B2H6 adsorbed on amorphous SiO2 with 4.1 OH per nm², coverage 0.69 per nm², intact; HSE06-D3//r2SCAN+rVV10 (remark: the same calculation in r2SCAN+rVV10 missed its lab check; one small patch, and a learned potential made the glass; the surface is metastable, as it has a lower form); adsorption energy, defined as E(adsorbate/surface) − E(surface) − E(free adsorbate) -0.45 eV